{"formula": "In3GaTeSe2S", "sg": "P2/m", "xc": "SG4", "theoretical E_gap [eV]": 0.41}